DFT results

[RPBE//rev-vdW-DF2] elementary step CH3NH* → CH3N* + H* on the Si-terminated (210) surface of HfSi (cell with b < c < a): activation barrier from the adsorbed reactant = 0.97 eV
[r2SCAN+rVV10//rev-vdW-DF2] the reaction HfCp(NH)Cl* → Hf(NH)Cl* + (Cp)* on Hf/N-terminated HfN(100) (remark: the same calculation in rev-vdW-DF2 missed its lab check; the barrier may be too low, as DFT didn't follow the whole path; a much lower path may exist; DFT didn't follow the whole path): activation barrier from the adsorbed reactant = 1.46 eV
[rev-vdW-DF2] AlH(CH3)2* → Al(CH3)2* + H* on the Al-terminated Al3Ti(110) surface with 3.6 CH3CH(CH3)O/nm² preadsorbed, cell cross-section 1.4 nm^2 (remark: this method missed its lab check on clean surfaces' barriers; the layer rearranges into a higher form than its reference, and a lower one may exist; an adsorbed state may be short-lived; the barrier may be too low, as DFT didn't follow the whole path): activation barrier from the adsorbed reactant = 0.82 eV, reverse activation barrier from the separately adsorbed products = 1.61 eV
[optB88-vdW//rev-vdW-DF2] reaction Ta((CH3)3CN)(HN(CH3)2)(N(CH3)2)(NH)* → Ta((CH3)3CN)(N(CH3)2)(NH)* + HN(CH3)2* on N-terminated ε-TaN(10-11) (remark: the same calculation in rev-vdW-DF2 missed its lab check; only an estimate, as no saddle converged): activation barrier from the adsorbed reactant = 0.71 eV
[r2SCAN+rVV10//rev-vdW-DF2] the reaction Ru(dmbd)(CO)3* → Ru(dmbd)(CO)2* + CO* on Ru(10-15) precovered with 1.2 dmbd per nm², 1.69 nm² cell, dmbd: 2,3-dimethylbutadiene (remark: the same calculation in rev-vdW-DF2 missed its lab check on clean surfaces' barriers; an adsorbed state may be short-lived; only an estimate, as no saddle converged): activation barrier from the adsorbed reactant = 0.25 eV
[rev-vdW-DF2] MoO2Br2* → MoO2Br* + Br* on Mo(110) precovered with 14.3 Zn/nm², cell cross-section 1.12 nm^2 (remark: this method missed its lab check on clean surfaces' barriers): activation barrier from the adsorbed reactant = 0.02 eV, energy of the transition state relative to the gas-phase reactant = -1.30 eV, energy of the transition state less that on the clean surface, both relative to the gas = 3.88 eV
[rev-vdW-DF2] CH3NCCH2* dissociation to CH3N* + CH2C* on Ni2Al3(10-11)-Al (remark: this method missed its lab check; the barrier may be far too high, as the path may not begin at the reactant's lowest pose): activation barrier from the adsorbed reactant = 1.61 eV, energy of the transition state relative to the gas-phase reactant = -1.61 eV
[rev-vdW-DF2] the reaction Al(Me-amd)I* → AlI* + Me-amd* on Al/Cu-terminated η2-CuAl(001) (axes b < c < a), Me-amd: N,N'-dimethylacetamidinate (remark: this method missed its lab check; the saddle has no imaginary mode on a rigid slab): activation barrier from the adsorbed reactant = 0.96 eV